SrCuMnSe3 [P21/m], neutral Sr vacancy, 24-atom cell by HSEsol => total magnetic moment per cell 14.04 Bohr magnetons, largest local magnetic moment (spin contribution) 4.268 Bohr magnetons
bcc gold by PBEsol => N(E) within ~0.4 eV of EF 0.279 states/eV per atom
rhombohedral titanium(IV) telluride (TiTe₂) [R3̄m, #166], neutral antisite tellurium on the titanium sublattice, 36-atom simulation cell by HSE06+D3(BJ) => N(E) within ~0.4 eV of EF 0.312 states/eV per atom
monoclinic WTaSSe₃ [Cm, #8], scandium substituting for tantalum (next to 1 S and 5 Se), 1 out of 4 by rVV10 => unit-cell parameter a 26.52 Å, b lattice parameter 3.417 Å, c-axis length 5.914 Å, mean distance between the dopant and its 6 nearest neighbours 2.646 Å, volume change per atom 1.474 %